Calculated properties

## Mo(110) (clean surface), surface Mo atom (bonded to 10 Mo, and to Hf of the adsorbate; 0.1 Å above the adsorbate-free surface's top heavy atom) beside intact adsorbed HfCp2Me2, coverage = 0.89/nm2
r2SCAN ΔSCF on r2SCAN+rVV10 geometries results
remark: its lab check passed, but had no case like this; partly dissociated, with a bond stretched by over 18%; at best metastable, as a reacted form is lower
EB(Mo 3d5/2) (EF = 0, calibrated to one experimental line): 227.76 eV
ΔBE(Mo 3d5/2) vs. the substrate peak: -0.13 eV
initial-state component of the Mo 3d5/2 binding energy shift with respect to the substrate line: 0.00 eV
Mo 3d5/2 core-level shift from the substrate line (final-state part only): -0.13 eV